Calculated properties

r2SCAN+U shifted to the HSE06 gap predicts that MgNiO2 (I41/amd) has an onset of direct absorption at 1 per μm of 5.26 eV, a computed onset above band gap of 0.26 eV, an onset of direct absorption at 10 per μm of 5.42 eV, a direct absorption at 589 nm of 0.00 per μm and an efficiency of an ideal solar cell 0.5 μm thick by direct absorption of 0.0 %.
HSE06 predicts that monoclinic LiCm(CN2)2 (P2_1/m) has a computed band gap of 4.37 eV.
r2SCAN shifted to the HSE06 gap gives BiBO3 (P21/c) an onset of direct absorption at 1 per μm of 4.74 eV, a computed onset above band gap of 0.31 eV, an onset of direct absorption at 10 per μm of 5.03 eV, a direct absorption at 589 nm of 0.00 per μm and an efficiency of an ideal solar cell 0.5 μm thick by direct absorption of 0.0 %.
r2SCAN gives VWMo6 (P4/mmm) a colour CIELAB (L*) of 81, a colour CIELAB (a*) of 1, a colour CIELAB (b*) of 0.00 and a colour CIELAB (C*) of 1.
r2SCAN predicts that orthorhombic Na2PdSe2 (Immm) has a volume of 22.3 Å³ per atom.
r2SCAN+U shifted to the HSE06 gap predicts that KFeSiO4 (P63) has a refractive index at 589 nm (across c) of 1.68 and a refractive index at 589 nm (along c) of 1.69.
r2SCAN predicts that monoclinic Au5In2Al (Cm) has a field gradient Vzz (In) of -7.48 ×10²¹ V/m², a field gradient's asymmetry (In) of 0.51, a quadrupole coupling size (In) of 140 MHz, a highest NQR line (In) of 22.8 MHz, a field gradient Vzz (Al) of 2.47 ×10²¹ V/m² and a field gradient's asymmetry (Al) of 0.84.
r2SCAN+rVV10 gives monoclinic C4H14CoN2O6P2 (C2/c) an energy above hull of 126 meV/atom, a cohesive energy of 4.30 eV/atom and a density of 1.92 g/cm³.
r2SCAN gives monoclinic HfPdAu (C2/m) an electrons per atom (filled shells, Hf 5d) of 3.0, a band centre from the Fermi level (filled shells, Hf 5d) of -3.04 eV, an electrons per atom (filled shells, Pd 4d) of 9.2, a band centre from the Fermi level (filled shells, Pd 4d) of -3.33 eV, an electrons per atom (filled shells, Au 5d) of 9.5 and a band centre from the Fermi level (filled shells, Au 5d) of -5.46 eV.
r2SCAN predicts that monoclinic CuAuSe3S (P2_1/m) has an electrons per atom (filled shells, S 3p) of 4.3 and a band centre from the valence band top (filled shells, S 3p) of -4.49 eV.
r2SCAN predicts that orthorhombic Zr2CoPt (Amm2) has a field gradient Vzz (Co) of 5.28 ×10²¹ V/m², a field gradient's asymmetry (Co) of 0.55, a quadrupole coupling size (Co) of 53.6 MHz and a highest NQR line (Co) of 11.1 MHz.
r2SCAN+rVV10 predicts that monoclinic Li3Sc2PuTe6 (C2/m) has a mean electron effective mass of 9.90 electron masses.
r2SCAN gives Li3AgSe2 (Ibam) an electron density of states mass of 0.77 m_e, an effective density of conduction states at 300 K of 1.7e+19 per cm³, a distance to the next conduction band of 0.05 eV, a hole mass of 0.72 m_e, a hole density of states mass of 0.83 m_e and an effective density of valence states at 300 K of 1.9e+19 per cm³.
r2SCAN gives Sc3HfZn8 (P3m1) a states at Fermi level with spin-orbit coupling of 0.60 per eV per atom and a cohesive energy with spin-orbit coupling of 2.83 eV/atom.
r2SCAN predicts that rhombohedral SrMg2ZnIn4 (R-3m) has a mean Bader charge (Sr) of 1.35 e, a mean Bader charge (Mg) of 1.37 e, a mean Bader charge (Zn) of -0.15 e and a mean Bader charge (In) of -0.98 e.
r2SCAN shifted to the HSE06 gap predicts that orthorhombic RbBaZnF6 (Imma) has a refractive index at long wavelengths of 1.65, an electronic permittivity of 2.71, a refractive index at 589 nm of 1.91, a birefringence at long wavelengths of 0.296, a birefringence at 589 nm of 0.645 and an onset of direct absorption at 1 per μm of 1.89 eV.